Simulation summary

r2SCAN+rVV10 gives polar orthorhombic (Pca21) Hf0.5Zr0.5O2 with Ba on 6.25% of the cation sites and compensating vacancies on 3.12% of the O sites (clamped to the polar phase's (001) plane at 0% biaxial strain, in its own lowest orientation, one quasi-random Hf15Zr15Ba2O62 cell) (remark: not checked against measurements) a smallest of the three pseudocubic lattice parameters of 5.035 Å, an intermediate pseudo-cubic cell parameter of 5.121 Å and a long-axis lattice parameter of the pseudocubic cell of 5.297 Å. LDA gives antipolar orthorhombic (Pbca) HfO2 with N on 3.12% of the anion sites and compensating vacancies on 1.56% of the O sites (clamped to the polar phase's (111) plane at -2% biaxial strain, in its own lowest orientation, Hf32O61N2 cell) (remark: not checked against measurements) a smallest of the three pseudocubic lattice parameters of 4.918 Å, an intermediate pseudo-cubic cell parameter of 4.993 Å and a long-axis lattice parameter of the pseudocubic cell of 5.135 Å.